At the GFN1-xTB (tight binding) level, Al4 Ga1 In3 N2 P6 [#8] (remark: doubtful: it includes the strain energy of another functional's geometry) shows a ΔE_mix vs. P3m1 In2Al2NP3 and P3m1 Ga2Al2NP3 of -3.478 meV/atom. At the GFN1-xTB (tight binding) level, Al4 Ga3 In1 N2 P6 [#8] (remark: doubtful: it includes the strain energy of another functional's geometry) shows a ΔE_mix vs. P3m1 In2Al2NP3 and P3m1 Ga2Al2NP3 of -1.731 meV/atom.